First-principles data

Sr2Au8Bi in C2/m / r2SCAN / average Bader volume of Sr 17.6 Å³ / average Bader volume of Au 23.5 Å³ / average Bader volume of Bi 22.7 Å³
AuMgF6 in #15 / r2SCAN / antiferromagnetic ordering temperature 3.6 K / magnetic ordering temperature in the mean-field approximation 5.6 K / paramagnetic Curie–Weiss temperature -3.5 K / bandwidth of the spin-wave dispersion 3.5 meV / fastest spin-wave speed 2.0 km s⁻¹ / lowest magnon propagation speed 0.38 km s⁻¹
C9H15NO7 in P21 / r2SCAN+rVV10 shifted to the HSE06 gap / principal refractive index at 589 nm (axis inclined 42° to c) 1.57 / b-axis refractive index at 589 nm 1.74 / index of refraction at 589 nm along a principal axis tilted 47° from a 1.80
Au4Ge2Bi3 in #2 / r2SCAN / Au–Ge nearest-neighbor distance 2.57 angstrom / Au–Bi nearest-neighbor distance 2.82 angstrom
Sc3AgAu2 in P-3m1 / r2SCAN / formation energy -0.67 eV atom⁻¹
In2Y2La in #127 / r2SCAN / 5s orbital population per In atom (occupied states) 1.2 / indium 5s band centre (filled states only, Fermi level at zero) -5.54 eV / 5p orbital population per In atom (occupied states) 2.3 / indium 5p band centre (filled states only, Fermi level at zero) -1.68 eV
NiSc2B6 in #55 / r2SCAN / B–B nearest-neighbor distance 1.68 angstrom / Ni–B nearest-neighbor distance 2.21 angstrom / Sc–B nearest-neighbor distance 2.44 angstrom
strontium sulfate in #14 / r2SCAN shifted to the HSE06 gap / refractive index n (λ → ∞) 1.63 / optical permittivity ε_opt 2.67 / index of refraction n for 589 nm light 1.64 / long-wavelength birefringence 0.028 / Δn(589 nm) 0.030 / Abbe value 84 [experiment: SrSO4 (celestine): refractive index = 1.624 (at 589 nm, orthorhombic); SrSO4 (celestine, Pnma): size of the birefringence = 0.009 (at 589 nm, gamma minus alpha)]
CuCa3Ge3 in #12 / r2SCAN / Cu–Ge nearest-neighbor distance 2.53 angstrom / Ge–Ge nearest-neighbor distance 2.55 angstrom / Ca–Ge nearest-neighbor distance 3.02 angstrom
Mg4Sc5 in #193 / r2SCAN / ρλ along the worst axis 23.1 ×10⁻¹⁶ Ω m²
Zn3PtBa in #63 / r2SCAN / ρλ along the worst axis 40.2 ×10⁻¹⁶ Ω m²
Cu4MgY5 in #123 / r2SCAN / average Y Bader charge 1.41 e / average Mg Bader charge -0.63 e / average Cu Bader charge -1.61 e
zinc metagermanate in #15 / r2SCAN / 2p orbital population per O atom (occupied states) 5.1 / DOS-weighted average of E − E_VBM over occupied O 2p states -2.91 eV
BaZn11Al in C2/m / r2SCAN / reflectance at 450 nm 78 % / reflectance at 550 nm 77 % / reflectance at 633 nm 75 % / reflectance at 650 nm 75 %
Na2RbGe17 in #227 / r2SCAN / formation energy -0.06 eV atom⁻¹
RuLa2P in #38, 99Ru Mössbauer resonance / r2SCAN / Ru Mössbauer isomer shift with respect to ruthenium metal -0.27 mm/s / quadrupole coupling eQV_zz at the Ru site 0.57 mm/s / Vzz(Ru) 7.30 ×10²¹ V/m² / (Vxx − Vyy)/Vzz at the Ru site 0.79